According to r2SCAN meta-GGA, Co8Al in I4/mmm has a calculated band gap of 0.00 eV.
According to r2SCAN meta-GGA, Pt6GaAl in P4/mmm has a nearest neighbours (Pt–Al) of 2.74 Å, a nearest neighbours (Pt–Pt) of 2.74 Å and a nearest neighbours (Pt–Ga) of 2.76 Å.
At the r²SCAN+U level, tetragonal NiRh2O4 shows a gap slope with pressure of 3.7 meV/GPa, a calculated gap slope with log volume of -0.71 eV, a log moment slope with log volume of 0.03 and a hydrostatic bulk modulus of 193 GPa.
At the r2SCAN meta-GGA level, Li2HfZrO2N2 in P4/mmm shows a mean electron mass of 0.09 m_e.
At the r2SCAN meta-GGA level, TiP4O12 in C2/c shows a volume of 12.6 Å³/atom.
According to r²SCAN+rVV10, CsFe2Se3 in Cmcm has an elastic constant (C11) of 31.6 GPa, an elastic constant (C12) of 14.7 GPa, an elastic constant (C13) of 17.5 GPa, an elastic constant (C22) of 23.2 GPa, an elastic constant (C23) of 7.7 GPa and an elastic constant (C33) of 64.3 GPa.
According to r2SCAN meta-GGA, Sr2AlGe in P2_1/m has a quadrupole coupling size (Ge) of 3.30 MHz and a highest NQR line (Ge) of 0.504 MHz.
At the HSE06 hybrid DFT level, Na4CdP2 in R-3m shows a calculated least direct gap of 1.61 eV and a calculated band gap with spin-orbit coupling of 1.44 eV.
At the r²SCAN+U level, PbMgFe2O6 in R3 shows an effective density of valence states at 300 K of 1.9e+20 per cm³, a distance to the next valence band of its spin of 0.00 eV and a distance to the valence top of the other spin of 0.01 eV.
According to r²SCAN+rVV10, C10H8CaO11Zn in P2/c has an electrons per atom (filled shells, Zn 3d) of 9.9, a band centre from the valence band top (filled shells, Zn 3d) of -4.24 eV, an electrons per atom (filled shells, H 1s) of 0.4, a band centre from the valence band top (filled shells, H 1s) of -6.26 eV, an electrons per atom (filled shells, C 2p) of 2.4 and a band centre from the valence band top (filled shells, C 2p) of -5.11 eV.
According to r²SCAN+rVV10, KCuUTe3 in Cmcm has a sizes of spin moments (with spin-orbit coupling, U) of 2.03 μB.
According to r²SCAN+rVV10, K2NdYS4 in P2/m has an electron density of states mass of 1.1 m_e, an effective density of conduction states at 300 K of 2.9e+19 per cm³, a distance to the next conduction band of 0.02 eV, a hole mass of 0.90 m_e, a hole density of states mass of 1.7 m_e and an effective density of valence states at 300 K of 5.4e+19 per cm³.
According to r2SCAN meta-GGA, tin-119 Mössbauer spectra of La2Ni4Sn3Sb in P-4m2 has a mean isomer shift against CaSnO3 or SnO2 of 1.74 mm/s.
According to HSE06 with spin–orbit coupling, Cu2ZnSnTeSe3 in Cm has an electron mass in the lightest direction of 0.10 m_e, an electron mass in the heaviest direction of 0.11 m_e, an electron density of states mass of 0.093 m_e, an effective density of conduction states at 300 K of 7.1e+17 per cm³, a hole mass of 0.39 m_e and a hole mass in the lightest direction of 0.20 m_e.
According to r²SCAN+U, MgCrF5 in P21/c has an electron mass (along c) of 0.93 m_e.
At the r²SCAN+U level, Ca2HfVO6 in C2/m shows a distance to the next valence band of its spin of 1.35 eV.
According to r2SCAN meta-GGA, Sc4MgRu5 in P4/mmm (remark: metallic, and in good metals electrons carry most of the heat) has a bulk over shear modulus of 2.71, a longitudinal sound speed of 5.43 km/s, a transverse sound speed of 2.70 km/s, a mean sound speed of 3.03 km/s, a Debye temperature of 358 K and a minimum lattice thermal conductivity of 0.95 W/(m K).
At the r2SCAN meta-GGA level, Ta4Cr3Fe in Pmmm shows a site moments (Fe) of -0.80 μB.
At the r2SCAN meta-GGA level, Hf2Ti3Sb2 in C2/m shows a volume of 20.3 Å³/atom.
According to r2SCAN meta-GGA, CaMgPtIn in Amm2 has a states at the Fermi level per eV per atom of its element (Ca 3d) of 0.31, a states at the Fermi level per eV per atom of its element (Pt 5d) of 0.14, a states at the Fermi level per eV per atom of its element (In 5s) of 0.038 and a states at the Fermi level per eV per atom of its element (In 5p) of 0.52.
According to r2SCAN meta-GGA, Fe5Pd6Au in Immm has a states at Fermi level with spin-orbit coupling of 0.58 per eV per atom.
According to r2SCAN meta-GGA, Na6PtGe2 in R-3m has an energy of formation of -0.24 eV/atom.
At the r2SCAN meta-GGA level, Zr2MnRu5Si2 in P4/mbm shows a largest spin moment within a sphere of 3.75 μB, a mean spin splitting in the top 1 eV of filled states of 0.016 eV, a mean spin splitting in the bottom 1 eV of empty states of 0.013 eV, a largest spin polarisation of a current of 0.0 % and a best other order less best altermagnet of 11 meV per magnetic atom.
At the r²SCAN+U shifted to the HSE06 gap level, PbMo3(BO3)4 in C2 shows a refractive index at 589 nm (at 46° from c) of 2.02, a refractive index at 589 nm (along b) of 2.12 and a refractive index at 589 nm (at 24° from a) of 2.14.